First-principles data

## the first transition state in the aqueous cleavage of the Ge-Ge bond of Ge(GeH3)(OH)2-GeH3 (a cluster model of germanium) by F⁻, 3 further explicit waters, etchant at 1 mol/L, direct path with no adduct; at this point: Ge-F forms and Ge-Ge breaks
B3LYP-D4/C-PCM results
Ge-Ge distance (bond to the leaving group): 3.552 Å
magnitude of the imaginary frequency: 44 cm-1
Ge-F distance (forming bond): 1.828 Å
angle between the forming bond and the bond to the leaving group: 166 degrees

## third transition state in the aqueous cleavage of the Ge-Ge bond of Ge(SiH3)2(OH)-GeH3 (a cluster model of SiGe) by water, 3 further explicit waters, in pure water, associative path; at this point: H transfer
B3LYP-D4/C-PCM results
Ge-Ge distance (bond to the leaving group): 4.237 Å
magnitude of the imaginary frequency: 488 cm-1

## first intermediate in the aqueous cleavage of the Ge-Ge bond of GeH2(GeH3)-GeH3 (a cluster model of germanium) by F⁻ with NH4⁺, 3 further explicit waters, etchant at 1 mol/L, its parts already together, direct path with no adduct; at this point: with the bond broken and a new group on the center
B3LYP-D4/C-PCM results
Ge-Ge distance (bond to the leaving group): 3.570 Å
Ge-F distance (new bond): 1.891 Å
angle between the new bond and the bond to the leaving group: 160 degrees

## second transition state in the aqueous cleavage of the Ge-Ge bond of Ge(GeH3)3-GeH3 (a cluster model of germanium) by OH⁻, 3 further explicit waters, etchant at 1 mol/L, direct path with no adduct; at this point: H transfer
B3LYP-D4/C-PCM results
Ge-Ge distance (bond to the leaving group): 4.148 Å
magnitude of the imaginary frequency: 1312 cm-1